CsIn5S8 (space group C2/m), Cl substituting for S (site 3 of 4), 4.17% Cl / DFT-r2SCAN / lattice parameter a: 19.25 Å / cell parameter along the b axis: 3.902 Å / unit cell dimension c: 9.430 Å / mean dopant–neighbour distance over the 3 closest atoms: 2.829 Å / relative change in volume per atom: 0.936 %
C40 niobium disilicide / DFT (LDA) (remark: doubtful: it includes the strain energy of another functional's geometry) / ΔEf: -0.65 eV atom⁻¹; vs measured: formation enthalpy = -32.1 kcal/mol (298 K)
Zn₃Hf₅ (space group P4/mmm) / DFT-HSE06 (remark: doubtful: it includes the strain energy of another functional's geometry) / ΔEf: -0.19 eV atom⁻¹
In₃Ir₂ (space group P3̄m1) / DFT (LDA) (remark: without LO-TO splitting) / highest phonon wavenumber at q = 0 (without LO–TO splitting): 206 cm^-1
SnGeSi (space group I4̄m2) / GAM / calculated widest DOS gap near the Fermi level EF: 0.427 eV / calculated HOMO-LUMO gap: 0.427 eV
AlInSe₃ (space group R3m) / PET-OMAD-S+D3(BJ) (machine-learned potential) / ΔEf: -0.59 eV atom⁻¹
(0 1 0)-oriented Al₂Ga₃As₃Sb₂ surface (space group Cm), 6.2-Å-thick slab / DFT-HSE06 / conduction band minimum below the vacuum level: 4.67 eV
Al₃CuPt₄ (space group C2/m), substitutional tin impurity at the aluminum site (next to 4 Al and 8 Pt), substitution level 1/12 / DFT-PBEsol / DOS within ~0.4 eV of EF: 0.272 states/eV per atom
(1 0 0)-oriented CuCeOTe surface (space group P4/nmm), 6.0-Å-thick slab / DFT-r2SCAN / largest atomic spin magnetic moment: 0.928 Bohr magnetons
Sn₂GeSi₂ (space group P1), neutral missing germanium atom (next to 1 Si and 3 Sn), pure-element reservoirs, 30-atom supercell / DFT-r2SCAN (remark: doubtful) / ΔEf: 2.30 eV
Sn₂Pt₄YCa (space group P6̄m2) / DFT-r2SCAN / lattice parameter a: 4.533 Å / unit cell dimension c: 9.131 Å
Cu₂PdSc₂, thin (110)-oriented layer, thickness t ≈ 12 Å (ordered-cell indices), Ag substitution at the outermost Cu sites / HSE12 / E_vac − EF: 4.02 eV
SnPb₄S₄Te (space group I4mm) / DFT-r2SCAN / atomic volume: 28.7 Å³/atom
Ni₂IrHf₅ (space group Fmmm) / DFT-PBEsol / DOS within ~0.4 eV of EF: 1.001 states/eV per atom
(1 1 0)-oriented AgScLa₂ surface (space group P4mm), 20.1-Å-thick slab / MS-B86bl (remark: doubtful: it includes the strain energy of another functional's geometry) / surface energy: 0.76 J m-2
sodium tetrachlorogallate (NaGaCl₄) (space group P2₁2₁2₁), substitutional cadmium impurity at the sodium site, substitution level 1/4 / TM (remark: doubtful: it includes the strain energy of another functional's geometry) / substitution energy: 3.58 eV
CoAl5 (space group P-3m1), Pb substituting for Al (site 2 of 3), 1 in 20 / SevenNet-0 (machine-learned potential) / substitution energy: 1.74 eV
Sn₂S₃Te (space group P1), substitutional chlorine impurity at the tellurium site (site 1 of 2), substitution level 1/4 / r2SCAN+D3(BJ) / DOS within ~0.4 eV of EF: 0.198 states/eV per atom
RbCaCl3 (space group P4/mbm), (100) surface, 7.4 Å film / HSE12 / calculated bandgap: 6.66 eV
Ti2TaMo3 (space group P3m1), (11-20) surface, 6.8 Å film / EAM (force field) / surface energy: 1.90 J m-2
Ag3CuAl3 (space group I4mm) / DFT-PBEsol / DOS within ~0.4 eV of EF: 0.280 states/eV per atom
silver ditungstate (Ag₂W₂O₇) (space group P1̄), substitutional molybdenum impurity at the tungsten site (5-fold site), substitution level 1/8 / DFT-r2SCAN (remark: doubtful) / substitution energy: 0.80 eV
K₂SbBr₅ (space group C2) / DFT-r2SCAN (remark: without LO-TO splitting) / highest phonon wavenumber at q = 0 (without LO–TO splitting): 190 cm^-1
AlIn₃As₄ (space group Pm), substitutional germanium impurity at the aluminum site (site 1 of 2), substitution level 1/4 / DFT-PBEsol (remark: doubtful) / substitution energy: 1.07 eV
(0 0 1)-oriented GeSi₃ surface (space group Pmmn), 10.9 Å film with H-terminated surfaces / HSE12 / valence band maximum below the vacuum level: 5.42 eV
(0 0 1)-oriented Rh₈ZrSb₂ surface (space group Immm), 6.1-Å-thick slab / DFT-HSE06 (remark: doubtful: it includes the strain energy of another functional's geometry) / surface energy: 1.89 J m-2
LaLuO₂Bi₂S₄ (space group Imma) / r2SCAN+D3(BJ) / conduction-band effective mass: 0.18 mₑ
1T-titanium disulfide (space group P3̄m1), substitutional hafnium impurity at the titanium site, substitution level 1/9 / r2SCAN+D3(BJ) / lattice parameter a: 3.432 Å / unit cell dimension c: 5.719 Å / mean dopant–neighbour distance over the 6 closest atoms: 2.504 Å / relative change in volume per atom: 2.046 %
(112̄0)-oriented Zn₂SrF₆ surface (space group P3̄1m), 8.0-Å-thick slab / r2SCAN+D3(BJ)-ATM / conduction band minimum below the vacuum level: 2.95 eV
LaLuO₂ (space group R3̄m), neutral missing oxygen atom, pure-element reservoirs, 28-atom supercell / MACE-MPA-0 (machine-learned potential) / ΔEf: 6.23 eV
Mg₄Ge₂SnSiN₈ (space group C2) / DFT-r2SCAN / hole eff. mass (directional harmonic avg.): 0.716 mₑ / formation energy referenced to the I4̄ phases of Mg₂GeSiN₄ and Mg₂GeSnN₄: 25.98 meV per atom
RuLiRbF₆ (space group P312) / r2SCAN+rVV10 / net spin moment: 0.22 Bohr magnetons per atom